| Crystal | Symmetry | Functional | Result |
|---|---|---|---|
| Nb1 O4 Sb1 | P-1 | r2SCAN meta-GGA | CBM effective mass 3.50 m0 |
| Fe1 Ni1 Si2 Zr1 | I-4m2 | r2SCAN meta-GGA | Fe–Si nearest-neighbor distance 2.26 Å; Ni–Si nearest-neighbor distance 2.26 Å; Zr–Si nearest-neighbor distance 2.91 Å |